Calculated properties

crystal, space group, system, lab value, method, remark, result
diphosphorus pentaselenide (P2Se5), Fdd2, -, -, PBEsol, -, electron effective mass m* 0.51 m0
Sc4Ga3BN8, Pm, -, -, GLLB-SC, -, harmonic mean of the directional hole effective masses 1.260 m0
L10 PtMn, -, strained +4.5% in shear between [100] and [001], -, r²SCAN, -, total magnetic moment per atom 0.00 μ_B/atom
Gd3Ir6In5, Immm, -, -, PBE+U, -, average volume per atom 20.9 A^3/atom
Ga3Al3P4As2, Pmm2, -, -, GFN1-xTB (tight binding), -, minimum optical phonon frequency ω_min at the Γ point (imaginary modes negative) 52.16 cm⁻¹
MnFe2Co, P3m1, -, -, PBEsol, -, "near-Fermi-level density of states (DOS, window half-width ≈ 0.2 eV) 1.332 states/eV per atom; mean Fermi velocity ⟨v_F⟩ 2.779 10⁵ m/s"
Cu3TaSe4, P-43m, -, -, PBEsol, -, average volume per atom 22.0 A^3/atom
Ca3PbO, Pm-3m, keeping the Ba3PbO lattice, -, MACE-MPA-0 (machine-learned potential), -, G_VRH 12.17 GPa; VRH Young's modulus 18.34 GPa; elastic stiffness constant C11 12.78 GPa; elastic stiffness constant C12 -0.25 GPa; elastic stiffness constant C44 18.46 GPa; Poisson's ratio ν_H in the Hill approximation -0.246
Na6TaNbO16, C2, -, -, PBE, -, electron effective mass m* 1.68 m0
La, Im-3m, -, "C44 10 GPa (bcc, bcc phase, stabilised by temperature)", WC, doubtful: the cell is unstable against strain in DFT, elastic stiffness constant C11 1.43 GPa; elastic stiffness constant C12 47.22 GPa; elastic stiffness constant C44 14.40 GPa
Ta3Zr2CrN6, P3m1, -, -, PBEsol, -, density ρ 11.03 g/cc; average nearest-neighbor distance ⟨d_NN⟩ 2.187 angstrom; a-axis lattice constant 2.963 angstrom; c-axis lattice parameter 17.05 angstrom; mean distance between the zirconium site and the 6 closest atoms 2.319 angstrom
MgCdGe2O4, Pm, keeping the MgCdSn2O4 lattice, -, r²SCAN, -, average nearest-neighbor distance ⟨d_NN⟩ 2.004 angstrom; mean distance between the germanium site and the 4 closest atoms 2.032 angstrom
CSi4, C2, -, -, PBEsol, -, density ρ 2.684 g/cc; average nearest-neighbor distance ⟨d_NN⟩ 2.044 angstrom; a-axis lattice constant 10.95 angstrom; lattice parameter b 4.992 angstrom; c-axis lattice parameter 7.800 angstrom; conventional unit-cell parameter β 133.8 °
WSn3Te8, P-6m2, -, -, rVV10, -, density ρ 6.911 g/cc; average nearest-neighbor distance ⟨d_NN⟩ 3.029 angstrom; a-axis lattice constant 4.010 angstrom; c-axis lattice parameter 26.93 angstrom; mean distance between the tin site and the 6 closest atoms 3.118 angstrom
GeSi4C5, I-4, -, -, PET-MAD-S 1.6+D3(BJ) (machine-learned potential), -, average volume per atom 10.5 A^3/atom
AuAg3In, R3m, under biaxial strain of -0.75% in the (0001) plane, -, WC, -, theoretical band gap 0.00 eV
LiFe6P4, P-6m2, -, -, PBE, -, a-axis lattice constant 6.788 angstrom; c-axis lattice parameter 3.127 angstrom
SnSi6C7, R3m, under biaxial strain of -2% in the (0001) plane, -, PBEsol, -, ΔE vs. the undeformed cell 15.46 meV per atom; average in-plane stress (tensile positive) -11.49 GPa
Cd2AsH, R3m, at 2 GPa, -, PBE, -, "near-Fermi-level density of states (DOS, window half-width ≈ 0.2 eV) 0.171 states/eV per atom; mean Fermi velocity ⟨v_F⟩ 3.964 10⁵ m/s"
K2Au2I3Br3, Fmm2, -, -, PBE, -, average volume per atom 40.2 A^3/atom
BST 50/50 (BaSrTi2O6), Amm2, -, "Ba0.5Sr0.5TiO3 (alloy, Pm-3m): electronic permittivity 5.37 (298 K, square of refractive index, film deposited at 0% OMR, refractive index squared), refractive index 2.37 (film, at 600 nm, 298 K)", PBEsol, -, "average high-frequency dielectric constant 6.215; n_avg (long-wavelength limit, mean over directions) 2.493"
Pb2BiTaO6, R-3, -1% uniaxial strain along [11-20], -, PBE, -, ΔE vs. the undeformed cell 0.526 meV per atom; stress along the uniaxial loading direction (positive for tension) -0.985 GPa
Al4P3As, Cm, -3.6% axial strain in the [010] direction, -, r²SCAN, -, a-axis lattice constant 13.00 angstrom; lattice parameter b 3.765 angstrom; c-axis lattice parameter 6.839 angstrom; density ρ 2.773 g/cc; average nearest-neighbor distance ⟨d_NN⟩ 2.360 angstrom; shortest As–neighbor distance in the first coordination shell 2.406 angstrom
SnBi2S2Te2, I-4m2, -, -, PBE, -, average volume per atom 30.4 A^3/atom